First-principles data

Q: What does PBEsol give for the point defect As_Ge in LiNbO3-type zinc metagermanate (substitution level 1/8)?
A: The energy of substitution is 2.53 eV.

Q: What does optB88-vdW give for Ga substituting for Si (site 5 of 5) in PtNi3Si5 in P3m1 (1 in 20) (remark: doubtful: it includes the strain energy of another functional's geometry)?
A: The energy of substitution is 0.15 eV.